Simulation summary

crystal	space group	case	method	remark	result
tetragonal ordered LaGa0.5Al0.5O3	No. 87	Zr atom occupying a La lattice site, 1 in 8	GGA-PBEsol	-	lattice constant a 5.347 Å; lattice constant c 7.744 Å; mean distance from the doped site to its 12 nearest neighbours 2.636 Å; change in volume per atom -1.261 %
ordered GaTe0.5Se0.25S0.25	-	Ge atom occupying a Ga lattice site (next to 1 Ga, 1 S and 2 Te) in a sheet, 12.5% Ge	DFT-LDA	-	theoretical widest gap near the Fermi level 0.773 eV; theoretical gap between filled and empty levels 0.000 eV
trigonal PdInSn	No. 156	(11-20) slab, 3.4 Å film	revPBE	-	work function 4.0 eV
trigonal ordered Sc0.5Ga0.5N	No. 156	(11-20) slab, 6.7 Å film	DFT-LDA	-	electron affinity 2.6 eV
orthorhombic KBa4Sb3O	No. 69	Y atom occupying a Ba lattice site, 1 in 16	PET-OMat-S (machine-learned potential)	-	substitution energy 0.1 eV
BiSbSTe2	R3m	sheet, 1 layer	LDA+SOC	doubtful: it includes the strain energy of another functional's geometry	energy of formation -0.2 eV/atom
monoclinic MgCdZn4O6	No. 8	neutral Zn vacancy (site 1 of 4), 36-atom cell	PW91	-	net spin moment of the cell 1.985 μB; largest spin moment on one atom 0.311 μB
monoclinic Ti2NbAl8	No. 8	-	GGA-PBEsol	doubtful: it includes the strain energy of another functional's geometry	energy of mixing from Nb3Al8 and Ti3Al8 in the C2/m structure -5.169 meV/atom
B1 lithium hydride	-	Pb atom occupying a Li lattice site, 1 in 27	LDA (VWN)	doubtful	net spin moment of the cell 0.001 μB; largest spin moment on one atom 0.000 μB
trigonal RbLi2H3	No. 164	(11-20) slab, 10.0 Å film	GGA-PBEsol	doubtful: the cells may differ in a second way, such as a distortion that only some of them made, so their differences needn't come from the stated change	ionization energy 2.8 eV
OsSbSe	P21/c	(100) surface, 11.7 Å film	GGA-PBEsol	doubtful: the gap is so narrow that the bands may be crossed or inverted	theoretical smallest direct gap 0.284 eV
D03 Fe3Co	-	(1 1 0) slab, 6.0 Å film	GGA-PBE	-	net moment 2.4 μB/atom